Simulation summary

With HSE06, we obtain for Pd9AlIn2 [Immm] (under biaxial strain of +2.4% in the (001) plane, other dimensions fixed) a mean density of states in a window of roughly ±0.4 eV centred on EF of 0.291 states/eV per atom, an elastic strain energy of 17.57 meV/atom and an average in-plane stress (tensile positive) of 6.976 GPa. With HSE06, we obtain for In5AlN3P3 [P3m1] (sheared by +3.6% between the [0001] and [1-100] axes) a mean density of states in a window of roughly ±0.4 eV centred on EF of 0.038 states/eV per atom, an elastic strain energy of 2.687 meV/atom and a shear stress τ of 1.238 GPa. Calculations on Cs2PbClI5 [I4mm] with TASK yield a mean density of states in a window of roughly ±0.4 eV centred on EF of 0.493 states/eV per atom. With TM, we obtain for Nb4MoWC2N4 [Cm] a mean density of states in a window of roughly ±0.4 eV centred on EF of 0.193 states/eV per atom and an energy of mixing ΔE_mix (reference states: Nb2WCN2 and Nb2MoCN2, both in space group Amm2) of -0.907 meV/atom. Calculations on Mg2AgZn2Hg [C2/m] with r²SCAN yield a mean density of states in a window of roughly ±0.4 eV centred on EF of 0.255 states/eV per atom and an ω_max(Γ) of the simulation cell of 252.8 cm^-1. With LDA, we obtain for Ti2Au2InGa3 [Fmmm] a mean density of states in a window of roughly ±0.4 eV centred on EF of 0.505 states/eV per atom. Calculations on Ir6Zn3ZrAl2 [Immm] (+0.75% biaxial strain in the (100) plane) with optB88-vdW yield a mean density of states in a window of roughly ±0.4 eV centred on EF of 0.243 states/eV per atom. Calculations on Ga [R-3m] with BEEF-vdW yield a mean density of states in a window of roughly ±0.4 eV centred on EF of 0.359 states/eV per atom. With r²SCAN, we obtain for MgZr4Cu [P4/mmm] a mean density of states in a window of roughly ±0.4 eV centred on EF of 0.776 states/eV per atom. With HSE06, we obtain for BaSrMg2 [P4/mmm] a mean density of states in a window of roughly ±0.4 eV centred on EF of 0.823 states/eV per atom, a Voigt–Reuss–Hill shear modulus of 12.47 GPa, a Young's modulus (Voigt–Reuss–Hill average) of 30.28 GPa, an ω_max(Γ) of the simulation cell of 162.4 cm^-1, an energy of mixing ΔE_mix (reference states: BaMg and SrMg, both in space group Pmma) of 10.77 meV/atom and a νH of 0.214. Calculations on FeCoSn4 [I422] with WC yield a mean density of states in a window of roughly ±0.4 eV centred on EF of 0.764 states/eV per atom, a spin polarization near EF of -35.90 % and a highest spin moment of any atom of 1.865 μB. With r²SCAN, we obtain for La2Pt2Zn [C2/m] a mean density of states in a window of roughly ±0.4 eV centred on EF of 0.669 states/eV per atom and an ω_max(Γ) of the simulation cell of 168.4 cm^-1. With HISS, we obtain for Rb2AuBr3Cl [Amm2] a mean density of states in a window of roughly ±0.4 eV centred on EF of 0.322 states/eV per atom. With SG4, we obtain for Nb2WPt [Immm] a mean density of states in a window of roughly ±0.4 eV centred on EF of 0.993 states/eV per atom. With r²SCAN, we obtain for Ru2Rh4InGa5 [I4/mmm] a mean density of states in a window of roughly ±0.4 eV centred on EF of 0.307 states/eV per atom, an ω_max(Γ) of the simulation cell of 250.2 cm^-1 and an energy of mixing ΔE_mix (reference states: RuRh2Ga3 and RuRh2In3, both in space group P4/mmm) of 23.05 meV/atom. With optB86b-vdW, we obtain for Ti3MoWAl [I4/mmm] a mean density of states in a window of roughly ±0.4 eV centred on EF of 1.024 states/eV per atom. Calculations on SnGe3 [Cm] with PBEsol yield a mean density of states in a window of roughly ±0.4 eV centred on EF of 0.090 states/eV per atom. With HSE06, we obtain for FeCoGe4 [Cmmm] a mean density of states in a window of roughly ±0.4 eV centred on EF of 0.165 states/eV per atom, a spin polarization near EF of 31.85 % and a highest spin moment of any atom of 1.721 μB. Calculations on Y4MnFeZn2C2 [I4/mmm] with HSEsol yield a mean density of states in a window of roughly ±0.4 eV centred on EF of 0.447 states/eV per atom, a spin polarization near EF of 22.59 % and a highest spin moment of any atom of 3.591 μB. Calculations on Y2Sc2As3S [Cmmm] with r²SCAN+rVV10 yield a mean density of states in a window of roughly ±0.4 eV centred on EF of 0.259 states/eV per atom. Calculations on NbVF6 [I4/mmm] (+0.5% uniaxial deformation along [110]) with PBEsol yield a mean density of states in a window of roughly ±0.4 eV centred on EF of 0.519 states/eV per atom, an ω_max(Γ) of the simulation cell of 545.9 cm^-1, a highest spin moment of any atom of 1.989 μB, an elastic strain energy of 0.299 meV/atom and a tension-positive uniaxial stress of 1.211 GPa. With r²SCAN, we obtain for Ta3VWCr [Imm2] a mean density of states in a window of roughly ±0.4 eV centred on EF of 1.052 states/eV per atom, an ω_max(Γ) of the simulation cell of 260.8 cm^-1 and an energy of mixing ΔE_mix (reference states: Ta4WCr and V4WCr, both in space group P4/mmm) of 35.88 meV/atom. Calculations on V6Mo3MnCr2 [Cmmm] with PBEsol yield a mean density of states in a window of roughly ±0.4 eV centred on EF of 0.763 states/eV per atom. With PBEsol+SOC, we obtain for MgTi5Al2 [Cmmm] a mean density of states in a window of roughly ±0.4 eV centred on EF of 1.105 states/eV per atom.